DFT results

With transition-state theory on HSE06-D3(BJ)//r²SCAN+rVV10, we obtain for the etch step (*O)2SiF(OH) + H2O(g) → (*O)SiF(OH)2 + *OH (H2O breaking the Si-O back bond) on OH-terminated α-quartz SiO2(0001) (9.7 geminal silanols/nm²) (1.44 nm² cell) (remark: r2SCAN+rVV10 missed its lab check on barriers; a higher saddle may lie on the way) a log10 of the reaction rate per free site (s⁻¹) from the gas at 1 Torr and 25 °C of -16.8, a log10 of the reaction rate per free site (s⁻¹) from the gas at 1 Torr and 250 °C of -8.8, a log10 of the reaction rate per free site (s⁻¹) from the gas at 1 Torr and 600 °C of -4.4, a log10 of the rate constant (s⁻¹) from the adsorbed state at 25 °C of -14.2, a log10 of the rate constant (s⁻¹) from the adsorbed state at 250 °C of -3.1 and a log10 of the rate constant (s⁻¹) from the adsorbed state at 600 °C of 2.8. Calculations on the reaction Si-H* + BCl3 → Si-BCl2* + HCl (ligand exchange on a hydrogen-ended surface) on hydrogen-terminated Si(111) surface with one H atom bonded to each topmost Si (1.15 nm² cell) with transition-state theory on RPBE//r²SCAN+rVV10 (remark: not checked against measurements) yield a log10 of the reaction rate per free site (s⁻¹) from the gas phase at 1 Torr and 100 °C of -27.6, a log10 of the reaction rate per free site (s⁻¹) from the gas phase at 1 Torr and 200 °C of -21.3, a log10 of the reaction rate per free site (s⁻¹) from the gas phase at 1 Torr and 300 °C of -17.2 and a log10 of the reaction rate per free site (s⁻¹) from the gas phase at 1 Torr and 400 °C of -14.3.